Simulation summary

With HSE06, we obtain for Rb4Te3Se [Pm] (+1.5% biaxial strain in the (001) plane) an a-axis length of 6.057 angstrom, a b lattice parameter of 4.896 angstrom, a lattice parameter c of 10.94 angstrom, a crystal density of 4.115 g cm⁻³, a mean nearest-neighbour (NN) spacing of 3.169 angstrom and a shortest bond length from Rb to its first coordination sphere of 3.500 angstrom.